DFT results

We ran DFT-r2SCAN on Br bound to a monovacancy in platinum (space group Fm-3m) (remark: not checked against measurements; run without spin, though r2SCAN would give the crystal moments; the small cell strains the interstitial, raising its energy) and found that its log₁₀ c_v for 50% Br trapping at 100 °C (c_v in vacancies per host atom) is -62.3, its log₁₀ c_v for 50% Br trapping at 400 °C (c_v in vacancies per host atom) is -35.3 and its log₁₀ c_v for 50% Br trapping at 800 °C (c_v in vacancies per host atom) is -22.8.